First-principles data

formula; space group; method; gap slope with pressure [meV/GPa]; computed gap slope with log volume [eV]; computed least direct gap slope with log volume [eV]; hydrostatic bulk modulus [GPa]
Ba(OH)2·H2O; Pmc21; r2SCAN+rVV10; 56.9; -2.24; -2.34; 39.4
ZnBaPF; P4/nmm, tetragonal; r²SCAN; -2.3; 0.14; 0.14; 59.9